When Nb₃Al (space group Immm, no. 71) is calculated with MACE-MPA-0 (machine-learned potential), the lowest ω_opt(Γ) (< 0 if imaginary) is 103.9 cm⁻¹.
When NiVSi₃ (space group Cmmm, no. 65) is calculated with PET-OMat-S (machine-learned potential) (remark: doubtful: it relaxed to a cell whose proportions differ from the given one's by over 8%), the lowest ω_opt(Γ) (< 0 if imaginary) is 63.69 cm⁻¹.
We ran MACE-MPA-0 (machine-learned potential) on W₆Mo (space group C2/m, no. 12) and found that its lowest ω_opt(Γ) (< 0 if imaginary) is 97.05 cm⁻¹.
When Cu₅Hg (space group P6̄2m, no. 189) is calculated with DFT-PBEsol, the lowest ω_opt(Γ) (< 0 if imaginary) is 97.67 cm⁻¹.
We ran DFT-HSE06 on MgLa2Li3Al4 (space group P-4m2) and found that its lowest ω_opt(Γ) (< 0 if imaginary) is 74.48 cm⁻¹.
When Ga₅Ag (space group I4/mcm, no. 140) is calculated with DFT-PBEsol, the lowest ω_opt(Γ) (< 0 if imaginary) is 30.57 cm⁻¹.
We ran PET-OMat-S (machine-learned potential) on CoMo₃V₄ (space group P4/mmm, no. 123) and found that its lowest ω_opt(Γ) (< 0 if imaginary) is 65.45 cm⁻¹.
We ran SevenNet-0 (machine-learned potential) on LuHOSe (space group P2₁/m, no. 11) and found that its lowest ω_opt(Γ) (< 0 if imaginary) is 69.91 cm⁻¹.
We ran MACE-MPA-0 (machine-learned potential) on PbSnAlLiO₆ (space group R3, no. 146) and found that its lowest ω_opt(Γ) (< 0 if imaginary) is 151.9 cm⁻¹.
We ran DFT-PBEsol on MgTaRuCu (space group F-43m) and found that its lowest ω_opt(Γ) (< 0 if imaginary) is 148.8 cm⁻¹.
When Zr3Ti3Sn2Ge (space group P-62m) is calculated with DFT-PBEsol, the lowest ω_opt(Γ) (< 0 if imaginary) is 110.8 cm⁻¹.
When CuIr₆Ti₅ (space group Immm, no. 71) is calculated with DFT-PBEsol, the lowest ω_opt(Γ) (< 0 if imaginary) is 58.41 cm⁻¹.
We ran BEEF-vdW on RuLaK₂O₆ (space group Fm3̄m, no. 225) and found that its lowest ω_opt(Γ) (< 0 if imaginary) is 59.36 cm⁻¹.
We ran PET-OMat-S (machine-learned potential) on Ag2PbS3 (space group Cmc21) and found that its lowest ω_opt(Γ) (< 0 if imaginary) is 22.39 cm⁻¹.
When InRu₃Ta₈ (space group P4/mmm, no. 123) is calculated with DFT-HSE06, the lowest ω_opt(Γ) (< 0 if imaginary) is 43.11 cm⁻¹.
We ran r²SCAN+D3(BJ) on C₈H₈BrNO₂ (space group P2₁, no. 4) and found that its lowest ω_opt(Γ) (< 0 if imaginary) is 26.20 cm⁻¹.